[DFT-PBEsol] N2ScY (P4/mmm) (remark: doubtful): Hill-averaged shear modulus GH = 140.5 GPa, Hill Young's modulus EH = 336.7 GPa, stiffness matrix element C11 = 371.6 GPa, stiffness matrix element C12 = 93.58 GPa, stiffness matrix element C13 = 90.93 GPa, stiffness matrix element C33 = 381.1 GPa